Formula & Space group & Case & Method & Result & expt. \\
\hline
BiAuO3 & Pnma & - & DFT-r2SCAN & formation energy -0.76 eV atom⁻¹ & - \\
monoclinic rubidium sulfide Rb$_2$S$_5$ & No. 5 & - & r2SCAN+rVV10 & computed smallest direct gap 1.85 eV & - \\
tetragonal ordered Hf$_{0.5}$Ti$_{0.5}$N & No. 141 & - & DFT-r2SCAN & solar absorptance of a flat surface 22 %; −ε′/ε″ (633 nm) 4.50; optical reflectance for 633 nm light 88 %; difference in %R between polarizations (λ = 633 nm) 6 points; median-to-maximum ratio of the plasma frequencies along the three principal axes 1 & - \\
monoclinic ordered Sn$_{0.5}$Ge$_{0.5}$I$_2$ & No. 10 & - & DFT-HSE06 & computed E$_g$ 2.34 eV & - \\
trigonal InO$_8$Sb$_2$Y & No. 162 & - & a calculation of effective masses (r2SCAN on HSE06's structure, without spin-orbit coupling) & effective hole mass m$_h$* along the direction of smallest mass 4.81 m_e; maximum eigenvalue of the hole effective-mass tensor 14.02 m_e; energy separation to the next band at the valence band maximum 0.12 eV; minimum energy separation to the next conduction band for states near the CBM 2.15 eV; minimum VB1–VB2 splitting over states near the VBM 0.00 eV; energy of the lowest opposite-spin conduction state above the conduction band minimum 0.00 eV & - \\
trigonal CoZnSn$_2$ intermetallic & No. 164 & - & DFT-r2SCAN & computed E$_g$ 0.00 eV & - \\
La2Ac4O6Te3 & I4/mmm & temperature: 300 & Boltzmann equation in PET-MAD, on a structure that the potential relaxed and DFT didn't & average lattice thermal conductivity at 300 K from the Boltzmann transport equation with a machine-learned potential 8.11 W m⁻¹ K⁻¹; average isotopically pure lattice thermal conductivity at 300 K (BTE, machine-learning potential) 8.33 W m⁻¹ K⁻¹; MLIP-BTE average phonon linewidth normalized by frequency at 300 K 1.2 %; relative coherence contribution to the lattice thermal conductivity at 300 K (BTE, machine-learned potential) 2 %; τ$_{4ph}$⁻¹/τ$_{tot}$⁻¹ for heat-carrying phonons at T = 300 K (machine-learned potential, Boltzmann equation) 10 %; Λ at κ$_{cum}$/κ$_L$ = 0.5 (MLP-based phonon BTE, 300 K) 38.2 nm & - \\
orthorhombic barium magnesium silicide BaMgSi & No. 62 & - & a fit to the RPA's screening (on r2SCAN's bands) & screening wave vector 1.15 Å⁻¹ & - \\
rhombohedral cesium gold antimonide Cs$_3$Au$_3$Sb$_2$ & No. 166 & - & DFT-r2SCAN & electronic dielectric constant 7.30 & - \\
B2 AlLi & - & - & DFT-PBEsol & calculated density 1.86 g cm⁻³; density of states at the Fermi energy 0.24 per eV per atom & AlLi (δ, cubic, Fd-3m): density 1.725 g/cm³ \\
rhombohedral ClMg$_2$N & No. 166 & - & r2SCAN+rVV10, averaged at 300 K & average effective mass of holes 1.80 m_e & - \\
monoclinic lead yttrium telluride PbY$_2$Te$_4$ & No. 10 & - & r2SCAN+rVV10 & formation energy -1.31 eV atom⁻¹ & - \\
tetragonal Cd$_7$I$_2$Te$_6$ & No. 115 & - & LAK & computed difference between the direct and fundamental band gaps (LAK) 0.00 eV & - \\
monoclinic AsCs$_2$O$_6$Sb & No. 11 & temperature: 300 & Boltzmann equation in PET-OMAD, on a structure that the potential relaxed and DFT didn't & relative coherence contribution to the lattice thermal conductivity at 300 K (BTE, machine-learned potential) 24 %; τ$_{4ph}$⁻¹/τ$_{tot}$⁻¹ for heat-carrying phonons at T = 300 K (machine-learned potential, Boltzmann equation) 19 %; Λ at κ$_{cum}$/κ$_L$ = 0.5 (MLP-based phonon BTE, 300 K) 3.7 nm & - \\
KSnSb & R3m & - & r2SCAN+rVV10 & maximum eigenvalue of the hole effective-mass tensor 1.87 m_e; energy separation to the next band at the valence band maximum 0.73 eV; minimum energy separation to the next conduction band for states near the CBM 1.42 eV; minimum VB1–VB2 splitting over states near the VBM 0.56 eV; mean effective mass m* of the heavier charge carrier 0.34 m_e; contrast in directionality between electrons and holes 20.4 & - \\
Hf2SnB2 & P63/mmc & - & DFT-r2SCAN & calculated density 11.34 g cm⁻³; energy relative to competing phases 9 meV atom⁻¹; E$_{coh}$ 6.47 eV atom⁻¹; density of states at the Fermi energy 0.19 per eV per atom & - \\
cubic cesium sulfide Cs$_2$S & No. 225 & - & DFT-r2SCAN & frequency shift per unit pressure of the highest Gamma-point phonon 18.02 cm⁻¹ per GPa; mode Grüneisen parameter of the highest-frequency zone-center phonon 2.09; pressure coefficient of the highest-frequency Raman mode 6.61 cm⁻¹ per GPa; smallest zone-centre mode Grüneisen parameter γ$_i$ (ω > 50 cm⁻¹) 1.61; B (hydrostatic compression) 15 GPa; frequency of the highest optical mode at q = 0 neglecting LO–TO splitting 132 1/cm & - \\
monoclinic strontium thorium sulfide Sr$_2$ThS$_3$ & No. 12 & wavelength: 633, thickness: 200 & PBEsol, from the optical spectrum & ħω_p (Drude) 3.61 eV & - \\
tetragonal Ga$_4$GeS$_4$ & No. 82 & - & r2SCAN, of the electrons alone, at long wavelengths & birefringence δ 0.031; n 2.654 & - \\
monoclinic RbSbSe$_2$ & No. 15 & - & r2SCAN+rVV10 & formation energy -0.80 eV atom⁻¹ & - \\
KBaPt2P2 & P-3m1 & - & DFT-r2SCAN & current spin polarization (I$_{maj}$ − I$_{min}$)/(I$_{maj}$ + I$_{min}$) 0.0 %; lowest plasma frequency ω$_p$ along any direction 0.55 eV; largest plasma energy ħω_p along any direction 6.59 eV; ρλ 12.4 10⁻¹⁶ Ω m²; ρλ along the best axis 8.3 10⁻¹⁶ Ω m²; ρ$_{0λ}$ along the worst transport axis 735.8 10⁻¹⁶ Ω m² & - \\
tetragonal BCaNRh & No. 129 & - & anisotropic Eliashberg theory in PBEsol & critical temperature within the anisotropic Migdal–Eliashberg formalism 1.7 K & - \\
cubic cesium potassium palladium iodide CsKPdI$_6$ & No. 216 & - & DFT-r2SCAN & V/N 49.9 A^3/atom & - \\
trigonal GaGeTe & No. 164 & - & r2SCAN+rVV10 & formation energy -0.28 eV atom⁻¹ & - \\
monoclinic ordered Cs$_2$W$_{1.5}$Mo$_{1.5}$O$_{10}$ & No. 5 & - & DFT-r2SCAN & electronic dielectric constant 2.92; lowest optical phonon frequency at Γ 34 1/cm; highest zone-centre phonon wavenumber with the longitudinal-optical (LO) correction 988 1/cm & - \\
Hf3PdN & Cmcm & - & r2SCAN+rVV10 & solar absorptance of a flat surface 45 %; −ε′/ε″ (633 nm) 0.01; optical reflectance for 633 nm light 54 %; difference in %R between polarizations (λ = 633 nm) 6 points & - \\
hexagonal barium nickel silicide BaNi$_2$Si & No. 194 & - & DFT-r2SCAN & calculated density 5.95 g cm⁻³; energy relative to competing phases 30 meV atom⁻¹; E$_{coh}$ 4.44 eV atom⁻¹; density of states at the Fermi energy 0.70 per eV per atom & - \\
K3NbO2Br4 & Amm2 & - & r2SCAN+rVV10 & V/N 25.7 A^3/atom & - \\
tetragonal ordered Ba$_{0.2}$Sr$_{0.8}$O & No. 139 & - & r2SCAN+rVV10 with independent particles and HSE06's gap & IPA optical dielectric constant 3.43; ν$_d$ 34.7; polarization anisotropy of the absorption onset 0.50 eV; optical absorption coefficient α at 589 nm 0.00 per μm & - \\
HBO2 & R3 & - & DFT-PBEsol & calculated density 2.52 g cm⁻³ & HBO2 (phase not stated): density 2.486 g/cm³ \\
orthorhombic potassium copper phosphide KCuP$_3$ & No. 65 & - & DFT-r2SCAN & formation energy -0.24 eV atom⁻¹ & - \\
tetragonal potassium copper chloride KCuCl$_2$ & No. 121 & - & DFT-r2SCAN & V/N 26.2 A^3/atom & - \\